Simulation summary

formula & symmetry & method & distance from tin to the closest atom in its first coordination shell [Å] & longest Sn bond length in the first coordination shell [Å] \\
\hline
SnPb$_{3}$F$_{4}$Br$_{4}$ & Cm & rVV10 & 2.216 & 2.341 \\
foordite (SnNb$_{2}$O$_{6}$) & - & r²SCAN & 2.158 & 2.374 \\
Sn$_{2}$ZrF$_{8}$ & C2/m & rVV10 & 2.217 & 2.454 \\
IrSnSe$_{4}$ & C2/m & r²SCAN+D3(BJ) & 2.698 & 2.721 \\